Compound; Space group; Method; Remark; net magnetic moment μ [μB per atom]
Ta4Pt2C3; P-3m1, no. 164; r2SCAN meta-GGA; -; 0.00
NiTc2O8; P-3, no. 147; r2SCAN+U; the magnetic order is undecided; 0.18
NaCaSbO4; Pbcn, no. 60; r2SCAN meta-GGA; -; 0.00
BeRh2S4; Fd-3m; r2SCAN meta-GGA; -; 0.00
LiSr10Au3O15; Cm, no. 8; r2SCAN+rVV10; -; 0.00
SrCu16Be7Ge8Te32; P-4, no. 81; HSEsol; -; 0.00
Rb3YTeO6; R-3c, no. 167; r2SCAN meta-GGA; -; 0.00
SiHSeF; Pm, no. 6; r2SCAN+rVV10; -; 0.00
Ca2MgPd13Si2; P4/mmm, no. 123; r2SCAN meta-GGA; -; 0.00
Ta3WSe8; Cm, no. 8; r2SCAN+rVV10; the magnetic order is undecided; 0.08
CeBiHf6Si8O32; Cm, no. 8; r2SCAN meta-GGA; the magnetic order is undecided; 0.02
La2MnHfO6; P21/c, no. 14; r2SCAN+U; -; 0.00